- Al2Co3Nb4Ni3 [Pm]: LDA (remark: doubtful: it includes the strain energy of another functional's geometry) formation energy -0.4 eV per atom